Cu (copper) in #225, suspended (111)-oriented film, 1.86 nm in thickness,, 9 atomic layers, with 9 F atoms/nm² adsorbed in an ordered layer on the top face, 300 K, current along [1-21]; r²SCAN (remark: not checked against measurements); ballistic electrical conductance per unit width with a rigid -0.2 eV shift of the Fermi level: 23.8 G₀/nm; ballistic electrical conductance per unit width with a rigid -0.1 eV shift of the Fermi level: 24.1 G₀/nm; ballistic electrical conductance per unit width with a rigid +0.1 eV shift of the Fermi level: 22.6 G₀/nm; ballistic electrical conductance per unit width with a rigid +0.2 eV shift of the Fermi level: 22.3 G₀/nm
Ta (tantalum metal) in #229, suspended (110)-oriented film, 0.94 nm in thickness,, 4 atomic layers, 300 K, current along [001]; PBEsol on rescaled r²SCAN geometries (remark: not checked against measurements); width-normalised Sharvin conductance G_Sh/W: 19.2 G₀/nm; conductance per unit cross-section in the ballistic limit: 1.61 ×10¹⁵ S/m²; ballistic conductance per area normalized to the bulk value: 0.868; conductivity normalised by its bulk value at the same constant τ: 0.766
Ir in Fm-3m, free-standing 1.11 nm thick (111) film, 5 atomic layers, with 7.8 Cl atoms/nm² adsorbed in an ordered layer on the top face, 300 K, current along [1-21]; PBEsol + non-self-consistent spin-orbit coupling on rescaled r²SCAN geometries (remark: not checked against measurements; the adsorbed atoms are so close that they probably repel and overlap); ballistic electrical conductance per unit width with a rigid -0.2 eV shift of the Fermi level: 20.7 G₀/nm; ballistic electrical conductance per unit width with a rigid -0.1 eV shift of the Fermi level: 21.0 G₀/nm; ballistic electrical conductance per unit width with a rigid +0.1 eV shift of the Fermi level: 19.9 G₀/nm; ballistic electrical conductance per unit width with a rigid +0.2 eV shift of the Fermi level: 19.4 G₀/nm
NiAl in Pm-3m, free-standing 0.74 nm thick (111) film, 9 atomic layers, both faces Al-terminated, 300 K, current along [1-21]; RPBE on rescaled r²SCAN geometries (remark: not checked against measurements); width-normalised Sharvin conductance G_Sh/W: 9.83 G₀/nm; conductance per unit cross-section in the ballistic limit: 1.01 ×10¹⁵ S/m²; ballistic conductance per area normalized to the bulk value: 0.992; conductivity normalised by its bulk value at the same constant τ: 0.800
Co (cobalt) in #225, suspended (100)-oriented film, 1.73 nm in thickness,, 10 atomic layers, 300 K, current along [011]; RPBE on rescaled PBEsol geometries (remark: not checked against measurements); ballistic electrical conductance per unit width with a rigid -0.2 eV shift of the Fermi level: 29.5 G₀/nm; ballistic electrical conductance per unit width with a rigid -0.1 eV shift of the Fermi level: 30.6 G₀/nm; ballistic electrical conductance per unit width with a rigid +0.1 eV shift of the Fermi level: 32.0 G₀/nm; ballistic electrical conductance per unit width with a rigid +0.2 eV shift of the Fermi level: 31.6 G₀/nm
TiSi (titanium monosilicide) in #62, suspended (010)-oriented film, 0.54 nm in thickness,, 3 atomic layers, 300 K, current along [100]; PBEsol on rescaled r²SCAN geometries (remark: not checked against measurements); ballistic electrical conductance per unit width with a rigid -0.2 eV shift of the Fermi level: 2.93 G₀/nm; ballistic electrical conductance per unit width with a rigid -0.1 eV shift of the Fermi level: 1.90 G₀/nm; ballistic electrical conductance per unit width with a rigid +0.1 eV shift of the Fermi level: 1.92 G₀/nm; ballistic electrical conductance per unit width with a rigid +0.2 eV shift of the Fermi level: 2.47 G₀/nm
IrAl in #221, suspended (110)-oriented film, 0.64 nm in thickness,, 3 atomic layers, with 7.9 H atoms/nm² adsorbed in an ordered layer on the top face, 300 K, current along [1-10]; RPBE on rescaled r²SCAN geometries (remark: not checked against measurements); ballistic electrical conductance per unit width with a rigid -0.2 eV shift of the Fermi level: 5.15 G₀/nm; ballistic electrical conductance per unit width with a rigid -0.1 eV shift of the Fermi level: 4.75 G₀/nm; ballistic electrical conductance per unit width with a rigid +0.1 eV shift of the Fermi level: 3.56 G₀/nm; ballistic electrical conductance per unit width with a rigid +0.2 eV shift of the Fermi level: 3.39 G₀/nm
Os (osmium) in #194, suspended (0001)-oriented film, 0.22 nm in thickness,, 1 atomic layer, 300 K, current along [1-100]; r²SCAN (remark: not checked against measurements; the relaxation wasn't fully converged; magnetic here, unlike the bulk, perhaps spuriously; functionals differ widely on its moments; a lower magnetic state may have been missed); width-normalised Sharvin conductance G_Sh/W: 9.03 G₀/nm; conductance per unit cross-section in the ballistic limit: 3.24 ×10¹⁵ S/m²; ballistic conductance per area normalized to the bulk value: 2.88; conductivity normalised by its bulk value at the same constant τ: 3.31; G↑/(G↑ + G↓) in the ballistic limit (↑ = majority spin): 43 %
Ru (ruthenium metal) in #194, suspended (0001)-oriented film, 1.71 nm in thickness,, 8 atomic layers, with 7.9 O atoms/nm² adsorbed in an ordered layer on the top face, 300 K, current along [1-100]; RPBE on rescaled r²SCAN geometries (remark: not checked against measurements); ballistic electrical conductance per unit width with a rigid -0.2 eV shift of the Fermi level: 29.3 G₀/nm; ballistic electrical conductance per unit width with a rigid -0.1 eV shift of the Fermi level: 28.6 G₀/nm; ballistic electrical conductance per unit width with a rigid +0.1 eV shift of the Fermi level: 29.9 G₀/nm; ballistic electrical conductance per unit width with a rigid +0.2 eV shift of the Fermi level: 29.9 G₀/nm
Al3Sc in Pm-3m, free-standing 0.72 nm thick (110) film, 5 atomic layers, both faces Al-terminated, 300 K, current along [1-10]; PBEsol on rescaled r²SCAN geometries (remark: not checked against measurements); width-normalised Sharvin conductance G_Sh/W: 6.13 G₀/nm; conductance per unit cross-section in the ballistic limit: 0.659 ×10¹⁵ S/m²; ballistic conductance per area normalized to the bulk value: 1.14; conductivity normalised by its bulk value at the same constant τ: 0.789
RuAl (ruthenium aluminide) in #221, suspended (111)-oriented film, 0.43 nm in thickness,, 5 atomic layers, both faces Al-terminated, 300 K, current along [10-1]; r²SCAN (remark: not checked against measurements; magnetic here, unlike the bulk, perhaps spuriously; functionals differ widely on its moments); ballistic electrical conductance per unit width with a rigid -0.2 eV shift of the Fermi level: 4.76 G₀/nm; ballistic electrical conductance per unit width with a rigid -0.1 eV shift of the Fermi level: 4.81 G₀/nm; ballistic electrical conductance per unit width with a rigid +0.1 eV shift of the Fermi level: 4.89 G₀/nm; ballistic electrical conductance per unit width with a rigid +0.2 eV shift of the Fermi level: 4.40 G₀/nm
MoP (molybdenum phosphide) in #187, suspended (10-10)-oriented film, 0.84 nm in thickness,, 6 atomic layers, unlike faces with the top one P-terminated, with 9.7 Cl atoms/nm² adsorbed in an ordered layer on the top face, 300 K, current along [0001]; PBEsol + non-self-consistent spin-orbit coupling on rescaled r²SCAN geometries (remark: not checked against measurements; the adsorbed atoms are so close that they probably repel and overlap); width-normalised Sharvin conductance G_Sh/W: 7.95 G₀/nm; conductance per unit cross-section in the ballistic limit: 0.738 ×10¹⁵ S/m²; ballistic conductance per area normalized to the bulk value: 0.974; conductivity normalised by its bulk value at the same constant τ: 0.524; G_bal/G_bal,clean along the same crystal direction: 0.920
Ag (elemental silver) in #225, suspended (111)-oriented film, 2.37 nm in thickness,, 10 atomic layers, 300 K, current along [1-21]; r²SCAN (remark: not checked against measurements); ballistic electrical conductance per unit width with a rigid -0.2 eV shift of the Fermi level: 25.3 G₀/nm; ballistic electrical conductance per unit width with a rigid -0.1 eV shift of the Fermi level: 25.7 G₀/nm; ballistic electrical conductance per unit width with a rigid +0.1 eV shift of the Fermi level: 26.0 G₀/nm; ballistic electrical conductance per unit width with a rigid +0.2 eV shift of the Fermi level: 26.4 G₀/nm
CoAl in Pm-3m, free-standing 0.8 nm thick (110) film, 4 atomic layers, with 8.9 N atoms/nm² adsorbed in an ordered layer on the top face, 300 K, current along [1-10]; r²SCAN on rescaled PBEsol geometries (remark: not checked against measurements); width-normalised Sharvin conductance G_Sh/W: 4.41 G₀/nm; conductance per unit cross-section in the ballistic limit: 0.428 ×10¹⁵ S/m²; ballistic conductance per area normalized to the bulk value: 1.13; conductivity normalised by its bulk value at the same constant τ: 0.690; G_bal/G_bal,clean along the same crystal direction: 0.722
Mo (molybdenum) in #229, suspended (110)-oriented film, 1.12 nm in thickness,, 5 atomic layers, with 7.1 H atoms/nm² adsorbed in an ordered layer on the top face, 300 K, current along [001]; PBEsol on rescaled r²SCAN geometries (remark: not checked against measurements); width-normalised Sharvin conductance G_Sh/W: 17.1 G₀/nm; conductance per unit cross-section in the ballistic limit: 1.20 ×10¹⁵ S/m²; ballistic conductance per area normalized to the bulk value: 0.914; conductivity normalised by its bulk value at the same constant τ: 0.677; G_bal/G_bal,clean along the same crystal direction: 0.836
RuSi in Pm-3m, free-standing 1.09 nm thick (111) film, 13 atomic layers, both faces Si-terminated, 300 K, current along [10-1]; RPBE on rescaled r²SCAN geometries (remark: not checked against measurements); ballistic electrical conductance per unit width with a rigid -0.2 eV shift of the Fermi level: 8.93 G₀/nm; ballistic electrical conductance per unit width with a rigid -0.1 eV shift of the Fermi level: 7.88 G₀/nm; ballistic electrical conductance per unit width with a rigid +0.1 eV shift of the Fermi level: 7.09 G₀/nm; ballistic electrical conductance per unit width with a rigid +0.2 eV shift of the Fermi level: 6.40 G₀/nm